Simulation summary

Calculations on the Ca-La-Bi compound CaLa2Bi3 (Immm) with r²SCAN+rVV10 yield an unscreened plasma frequency of 2.69 eV, a r.m.s. Fermi speed of 3.55 ×10⁵ m/s, a product of resistivity and mean free path of 27.7 ×10⁻¹⁶ Ω m², a minimum plasma frequency of 2.29 eV, a maximum plasma frequency of 2.92 eV and a resistivity–mean free path product along the best axis of 24.0 ×10⁻¹⁶ Ω m².
With r2SCAN meta-GGA, we obtain for the Ta-W-Mo compound Ta3W2Mo3 (Pmmm) an unscreened plasma frequency of 7.18 eV, a r.m.s. Fermi speed of 8.45 ×10⁵ m/s, a product of resistivity and mean free path of 8.61 ×10⁻¹⁶ Ω m², a minimum plasma frequency of 6.95 eV, a maximum plasma frequency of 7.40 eV and a resistivity–mean free path product along the best axis of 8.12 ×10⁻¹⁶ Ω m².
With r2SCAN meta-GGA, we obtain for Hf3TiSb2As2 (P3m1) an unscreened plasma frequency of 2.29 eV, a r.m.s. Fermi speed of 3.73 ×10⁵ m/s, a product of resistivity and mean free path of 38.6 ×10⁻¹⁶ Ω m², a minimum plasma frequency of 1.85 eV, a maximum plasma frequency of 2.48 eV and a resistivity–mean free path product along the best axis of 33.2 ×10⁻¹⁶ Ω m².
With r2SCAN meta-GGA, we obtain for sodium cerium oxide (Na5CeO5) (C2/m) an unscreened plasma frequency of 0.94 eV, a r.m.s. Fermi speed of 0.98 ×10⁵ m/s, a product of resistivity and mean free path of 62.0 ×10⁻¹⁶ Ω m², a minimum plasma frequency of 0.81 eV, a maximum plasma frequency of 1.11 eV and a resistivity–mean free path product along the best axis of 48.1 ×10⁻¹⁶ Ω m².
With r2SCAN meta-GGA, we obtain for Ca2Ru2Ge2C (C2/m) an unscreened plasma frequency of 3.46 eV, a r.m.s. Fermi speed of 4.85 ×10⁵ m/s, a product of resistivity and mean free path of 21.6 ×10⁻¹⁶ Ω m², a minimum plasma frequency of 1.89 eV, a maximum plasma frequency of 4.16 eV and a resistivity–mean free path product along the best axis of 14.7 ×10⁻¹⁶ Ω m².
With r2SCAN meta-GGA, we obtain for WCr5Ir6 (P2/m) an unscreened plasma frequency of 3.67 eV, a r.m.s. Fermi speed of 3.08 ×10⁵ m/s, a product of resistivity and mean free path of 13.8 ×10⁻¹⁶ Ω m², a minimum plasma frequency of 3.45 eV, a maximum plasma frequency of 3.82 eV and a resistivity–mean free path product along the best axis of 13.5 ×10⁻¹⁶ Ω m².
Calculations on strontium platinum silver nitride (Sr6PtAg2N) (P21/c) with r2SCAN meta-GGA yield an unscreened plasma frequency of 1.86 eV, a r.m.s. Fermi speed of 2.50 ×10⁵ m/s, a product of resistivity and mean free path of 39.2 ×10⁻¹⁶ Ω m², a minimum plasma frequency of 1.79 eV, a maximum plasma frequency of 1.97 eV and a resistivity–mean free path product along the best axis of 35.4 ×10⁻¹⁶ Ω m².
With r2SCAN meta-GGA, we obtain for Mn3Se2S2 (P-1) an unscreened plasma frequency of 1.21 eV, a r.m.s. Fermi speed of 2.88 ×10⁵ m/s, a product of resistivity and mean free path of 103 ×10⁻¹⁶ Ω m², a minimum plasma frequency of 0.77 eV, a maximum plasma frequency of 1.65 eV and a resistivity–mean free path product along the best axis of 65.6 ×10⁻¹⁶ Ω m².
With r2SCAN meta-GGA, we obtain for the V-Zn compound VZn (P4/mmm) an unscreened plasma frequency of 3.68 eV, a r.m.s. Fermi speed of 3.81 ×10⁵ m/s, a product of resistivity and mean free path of 14.9 ×10⁻¹⁶ Ω m², a minimum plasma frequency of 3.47 eV, a maximum plasma frequency of 3.78 eV and a resistivity–mean free path product along the best axis of 14.3 ×10⁻¹⁶ Ω m².
With r2SCAN meta-GGA, we obtain for Sc2ZrZn2 (Cmcm) an unscreened plasma frequency of 2.73 eV, a r.m.s. Fermi speed of 2.49 ×10⁵ m/s, a product of resistivity and mean free path of 17.9 ×10⁻¹⁶ Ω m², a minimum plasma frequency of 1.74 eV, a maximum plasma frequency of 3.28 eV and a resistivity–mean free path product along the best axis of 13.0 ×10⁻¹⁶ Ω m².
With r2SCAN meta-GGA, we obtain for the Hf-Zr-Zn-Bi compound Hf3Zr3ZnBi2 (P-62m) an unscreened plasma frequency of 2.52 eV, a r.m.s. Fermi speed of 3.50 ×10⁵ m/s, a product of resistivity and mean free path of 27.2 ×10⁻¹⁶ Ω m², a minimum plasma frequency of 1.53 eV, a maximum plasma frequency of 3.80 eV and a resistivity–mean free path product along the best axis of 11.8 ×10⁻¹⁶ Ω m².
With r2SCAN meta-GGA, we obtain for the Mg-Ag-Zn compound MgAgZn (Immm) an unscreened plasma frequency of 7.31 eV, a r.m.s. Fermi speed of 11.5 ×10⁵ m/s, a product of resistivity and mean free path of 11.2 ×10⁻¹⁶ Ω m², a minimum plasma frequency of 7.02 eV, a maximum plasma frequency of 7.77 eV and a resistivity–mean free path product along the best axis of 9.73 ×10⁻¹⁶ Ω m².
With r2SCAN meta-GGA, we obtain for the Y-Hf-Co-Zn compound YHfCo2Zn (Imm2) an unscreened plasma frequency of 3.16 eV, a r.m.s. Fermi speed of 3.44 ×10⁵ m/s, a product of resistivity and mean free path of 18.4 ×10⁻¹⁶ Ω m², a minimum plasma frequency of 2.39 eV, a maximum plasma frequency of 4.16 eV and a resistivity–mean free path product along the best axis of 11.8 ×10⁻¹⁶ Ω m².
Calculations on calcium scandium arsenide (CaScAs) (P4/nmm) with r2SCAN meta-GGA yield an unscreened plasma frequency of 0.87 eV, a r.m.s. Fermi speed of 1.56 ×10⁵ m/s, a product of resistivity and mean free path of 118 ×10⁻¹⁶ Ω m², a minimum plasma frequency of 0.78 eV, a maximum plasma frequency of 1.04 eV and a resistivity–mean free path product along the best axis of 109 ×10⁻¹⁶ Ω m².
Calculations on Pd5Zn2 (C2/c) with r2SCAN meta-GGA yield an unscreened plasma frequency of 3.88 eV, a r.m.s. Fermi speed of 4.65 ×10⁵ m/s, a product of resistivity and mean free path of 16.6 ×10⁻¹⁶ Ω m², a minimum plasma frequency of 3.50 eV, a maximum plasma frequency of 4.19 eV and a resistivity–mean free path product along the best axis of 14.8 ×10⁻¹⁶ Ω m².
With r2SCAN meta-GGA, we obtain for Cu3Nb(PO4)4 (Pm) an unscreened plasma frequency of 0.76 eV, a r.m.s. Fermi speed of 1.87 ×10⁵ m/s, a product of resistivity and mean free path of 171 ×10⁻¹⁶ Ω m², a minimum plasma frequency of 0.01 eV, a maximum plasma frequency of 1.08 eV and a resistivity–mean free path product along the best axis of 82.1 ×10⁻¹⁶ Ω m².